Crystal, System, Method, Mean atomic volume [A^3/atom]
γ-InSe, -1% biaxial strain in the (0001) plane, PET-OMat-S+D3(BJ) (machine-learned potential), 28.9